formula, space group, case, functional, remark, result
quartz (SiO₂), "P3₂21, trigonal", "Cu–B defect pair (Cuᵢ–B_Si), charge +1, spin 1/2, about C1 symmetry, nucleus: Si with 4 O at 1.60 to 1.66 Å, 3.4 Å from the atom with the most spin", DD-PBE0 on HSE06 geometries, the isotropic part lacks core polarization, isotropic hyperfine interaction with the ²⁹Si nucleus -3.82 MHz; b(²⁹Si) (A∥ = a + 2b) -0.72 MHz
amorphous In-Zn oxide (In:Zn = 5:1), -, "O atom (bonded to 4 In; 2.79 Å from the defect) at interstitial H (charge +1; as a hydroxyl; nearest metals In at 2.6 Å, In at 2.7 Å, In at 2.7 Å, In at 2.8 Å and In at 3.0 Å)", DFT (r2SCAN), "not checked against measurements; a learned potential made the glass; without the cell's charged background, about 0.2 eV higher per unit of positive charge; with the core hole its sign may differ", initial-state O 1s core-level shift (CLS) from the mean O binding energy in the defect-free film 0.22 eV; initial-state O 1s core-level shift (CLS) from the same atom's binding energy in the pristine structure 0.10 eV
"oxygen atom at a regular site near the amorphous SiO₂/amorphous InGaZnO₄ interface, structural model 2", -, "1.7 Å into the amorphous SiO2 from interface 1, total charge +1, reaction: O-H → H on another O, sought towards the channel's middle", HISS + transition-state theory with a kT/h prefactor, one path at one site in one model; not checked against measurements, "log10 kr (s⁻¹, ZPE-corrected, T = 125 °C) -2.8; log10 kr (s⁻¹, ZPE-corrected, T = 400 °C) 3.9"
layered hexagonal (held flat) Al0.75Sc0.25N with Ga on 33.3% of the cation sites, -, "stress-free, one quasi-random Al20Ga16Sc12N48 cell", r²SCAN+rVV10, -, effective number of nearest neighbors of N 4.4; mean interatomic distance from N to its bonded neighbors 2.008 Å
Σ51 (551)[1-10] symmetric tilt grain boundary in diamond-cubic C, -, -, hybrid DFT (HSE06), not checked against measurements, GB energy 2.604 J m-2
reaction of adsorbed MoF₆ with adsorbed B to give adsorbed MoF₅ and adsorbed BF on Mo(110) pre-covered with 23.2 B atoms per nm², -, surface cell area 1.12 nm², harmonic transition-state theory on RPBE//rev-vdW-DF2, "a ligand has nearly left the adsorbed molecule; only an estimate, as no saddle converged", "common logarithm of the rate constant of the back reaction in s⁻¹ per site, at 300 °C and unit coverages 2.0"
bare NiAl(110), -, "Ni atom (bonded to 4 C, and to 2 Ni and 2 Al of the surface) of intact adsorbed Ni(CO)4, coverage 1.08 per nm²", PBEsol ΔSCF on r²SCAN+rVV10 geometries, "its lab check passed, but had no case like this; partly dissociated, with a bond stretched by over 18%; at best metastable, as a reacted form is lower; less sure for a transition metal in a compound", "Ni 2p3/2 binding energy (referenced to the Fermi level, calibrated to one measured line) 854.16 eV; Ni 2p3/2 core-level shift with respect to the substrate line 1.29 eV"
the gas-phase dissociative ionization e⁻ + AlH(NMe2) → Al(NMe2) + H⁺ + 2 e⁻, -, -, PBE0-D3(BJ)//ωB97X-D3(BJ), not checked against measurements, thermochemical threshold at 0 K 15.44 eV
4H-SiC, "P6₃mc, hexagonal", "O–C defect pair (Oᵢ–Cᵢ), 4H polytype, charge -1, spin 1/2, about Cs symmetry, nucleus: O with 1 C at 1.42 Å and 3 Si at 1.93 to 1.94 Å, part of the defect, 2.22 Å from the atom with the most spin", r²SCAN on HSE06 geometries, in a test radical the isotropic part was over 25% off the all-electron value, ¹⁷O isotropic hyperfine coupling constant 2.27 MHz; anisotropic ¹⁷O hyperfine coupling constant b (A∥ = a + 2b) -1.05 MHz
amorphous Al2O3 with 7.2 OH per nm², -, "reaction O-[C3H9Si]* + AlMe3 → O-AlMe2* + [C3H9Si]Me (AlMe3 = trimethylaluminium) at a full inhibitor layer of (dimethylamino)trimethylsilane (bound by SiMe3(NMe2) + H* → SiC3H9* + C2H7N; 2.7 per nm²), less one molecule per cell,, 1.11 nm² cell, gas at 10 Pa", transition-state theory on rev-vdW-DF2//r²SCAN+rVV10, "not checked against measurements; from a constrained structure, not a true saddle; one patch of a glass that a learned potential made; the slab has a lower form; with estimated vibrations", "log10 of the net rate per site in s⁻¹ at 150 °C, for this reaction in the absence of competing ones -11.4; log10 of the net rate per site in s⁻¹ at 250 °C, for this reaction in the absence of competing ones -6.9; log10 of the net rate per site in s⁻¹ at 350 °C, for this reaction in the absence of competing ones -5.6"
CH₃CH(CH₂)NCH on the mixed aluminum/cobalt-terminated CoAl (110) surface, -, -, rev-vdW-DF2, -, minimum bond length from adsorbed-species carbon to surface cobalt 1.92 Å; minimum bond length from adsorbed-species carbon to surface aluminum 2.14 Å; minimum bond length from adsorbed-species nitrogen to surface aluminum 1.90 Å; minimum bond length from adsorbed-species nitrogen to surface cobalt 2.00 Å; largest C-N bond length inside the adsorbate 1.48 Å; largest C-C bond length inside the adsorbate 1.55 Å
t-Hf₀.₅Zr₀.₅O₂:Sr (P42/nmc) with 3.12% Sr on the cation sublattice and 1.56% charge-compensating V_O on the O sublattice, -, "Zr₁₆Hf₁₅SrO₆₃ SQS supercell, one configuration, matched to the polar phase's (111) plane at -2% biaxial strain, own lowest-energy orientation", DFT (r2SCAN), "not checked against measurements; the tetragonal cell is distorted, and is tetragonal only on average", mean optical dielectric constant 4.84